Calculations on ZrRb4Te4 (P42/nmc) (gap: HSE06, wavelength: 589, thickness: 500) with r2SCAN with independent particles and HSE06's gap, at long wavelengths yield an index of refraction n(λ → ∞) at the independent-particle level of 2.08 and an independent-particle birefringence Δn in the long-wavelength limit of 0.024.